{"formula": "AgF", "sg": "I4/mmm", "xc": "r²SCAN+D3(BJ)", "electronic density of states near the Fermi level (within about 0.2 eV) [states/eV per atom]": 0.242, "average Fermi velocity [10⁵ m/s]": 2.049}
{"formula": "Mo2Sn2SSe7", "sg": "#156", "case": "biaxially strained by -1.6% in the (11-20) plane", "xc": "rev-vdW-DF2", "ε_zz (z normal to the (11-20) plane) [%]": 1.070}
{"formula": "MnRh", "sg": "Pm-3m", "xc": "r²SCAN+rVV10", "B_0 [GPa]": 192}
{"formula": "GeSi4C5", "sg": "#160", "xc": "optB88-vdW", "formation energy [eV atom⁻¹]": 0.6}